Simulation summary

When cesium molybdenum selenide (CsMo₃Se₃) (space group P6₃/m) is calculated with r²SCAN, the rigidity modulus is 17 GPa and the tensile modulus is 43 GPa.

We ran r²SCAN on yttrium copper silicide (YCu₄Si₂) (space group Cmmm) and found that its signed spin polarisation of the current (majority +, minority −) is 0.00 %, its ωp,min over all directions is 5.72 eV, its intraband plasma frequency maximised over crystal directions is 6.72 eV, its ρλ product is 11.8 10⁻¹⁶ Ω m², its resistivity–mean free path product along the most favorable axis is 10.3 10⁻¹⁶ Ω m² and its product of bulk resistivity and mean free path along the least favourable axis is 13.3 10⁻¹⁶ Ω m².

When calcium titanium oxide (Ca₂Ti₃O₈) (space group C2/m) is calculated with DD-r2SCANH, the computed E_gap is 5.25 eV.

We ran r²SCAN on the (101̄1) surface plane of Nb-Ni compound Nb₆Ni₇ (space group R3̄m) and found that its surface formation energy is 2.59 J m⁻².

We ran HSE on CsLiTeO₄ (space group I4̄) and found that its computed E_gap is 4.91 eV.

When the neutral V_Ge defect in Ho₃GeSi₄ (space group P6̄2c) is calculated with r²SCAN (remark: 4f moments left out), the total magnetic moment change ΔM upon vacancy formation is 0.00 μB.

When LiMnO(PO4) (space group P-1) is calculated with r2SCAN+U, the bulk modulus B0 is 119 GPa.

We ran r2SCAN+rVV10 on dipotassium disulfide (space group P6̄2m) and found that its depth of the hole polaron level is 0.89 eV and its hole self-trapping energy is 0.297 eV.